First-principles data

WMoPd₄ (P4/mmm, no. 123), (110) face, 7.7 Å thick film / r2SCAN / surface energy γ 2.2 J/m^2
TiNbGe (I4/mmm, no. 139), (100) face, 11.2 Å thick film / r2SCAN / surface energy γ 2.2 J/m^2
AuAg₅ (P4/mmm, no. 123), (110) face, 8.1 Å thick film / r2SCAN / surface energy γ 1.0 J/m^2
La₃NPSb (P2₁/m, no. 11), (110) face, 11.5 Å thick film / r2SCAN+SOC (remark: doubtful: it includes the strain energy of another functional's geometry) / surface energy γ 0.8 J/m^2
K₂UO₄ (I4/mmm, no. 139), (001) face, 13.2 Å thick film / SevenNet-0 (machine-learned potential) / surface energy γ 0.2 J/m^2
Ti₃InN (C2/m, no. 12), (100) face, 8.9 Å thick film / WC (remark: doubtful: it includes the strain energy of another functional's geometry) / surface energy γ 1.8 J/m^2
LiMgPdSn (F4̄3m, no. 216), (110) face, 4.5 Å thick film / r2SCAN+rVV10 (remark: doubtful: it includes the strain energy of another functional's geometry) / surface energy γ 1.0 J/m^2
CaPd₂PAs (I4mm, no. 107), (100) face, 6.3 Å thick film / PBEsol / surface energy γ 1.0 J/m^2
Hg2Zn3S5 (Imm2), (100) surface, 5.9 Å film / r2SCAN / surface energy γ 0.4 J/m^2
ThSi2-type YSi₂ (I4₁/amd, no. 141), (110) face, 11.1 Å thick film / rev-vdW-DF2 (remark: doubtful: it includes the strain energy of another functional's geometry) / surface energy γ 0.9 J/m^2
SnO₂ (Pnma, no. 62), (100) face, 9.2 Å thick film / r2SCAN / surface energy γ 0.9 J/m^2
Ti₄IrAu (P4/mmm, no. 123), (110) face, 4.3 Å thick film / PET-OMAD-S (machine-learned potential) / surface energy γ 1.9 J/m^2
SrIr₂As₂ (I4/mmm, no. 139), (100) face, 6.1 Å thick film / PBEsol / surface energy γ 1.2 J/m^2
Mg5Pt6Al (Immm), (001) surface, 18.7 Å film / OFR2 (remark: doubtful: it includes the strain energy of another functional's geometry) / surface energy γ 1.6 J/m^2
CdSb₂ (P3̄m1, no. 164), (0001) face, 16.4 Å thick film / LDA (remark: doubtful: it includes the strain energy of another functional's geometry) / surface energy γ 1.0 J/m^2
Hf₂Ta₃VC₆ (C2/m, no. 12), (100) face, 14.1 Å thick film / LDA (remark: doubtful: it includes the strain energy of another functional's geometry) / surface energy γ 4.0 J/m^2
SrIrSi (P4/nmm, no. 129), (100) face, 6.1 Å thick film / MACE-MPA-0 (machine-learned potential) / surface energy γ 1.0 J/m^2
AmI₂ (P2₁/c, no. 14), (001) face, 7.6 Å thick film / HISS (remark: doubtful: it includes the strain energy of another functional's geometry) / surface energy γ 0.3 J/m^2
Rb₂ZrBr₆ (Fm3̄m, no. 225), (111) face, 12.3 Å thick film / r2SCAN / surface energy γ 0.1 J/m^2
Co₂NiCu₂ (R3̄m, no. 166), (101̄1) face, 6.4 Å thick film / EAM (force field) / surface energy γ 2.0 J/m^2
LaFeCN (P4/nmm, no. 129), (100) face, 5.4 Å thick film / r2SCAN / surface energy γ 1.5 J/m^2
WPd₄ (I4/m, no. 87), (001) face, 9.6 Å thick film / EAM (force field) / surface energy γ 1.7 J/m^2
MnFe₃Co (Cm, no. 8), (010) face, 3.9 Å thick film / r2SCAN / surface energy γ 2.3 J/m^2
Cs5AuAs2 (R-3m), (11-20) surface, 15.3 Å film / PET-OMat-S (machine-learned potential) / surface energy γ 0.2 J/m^2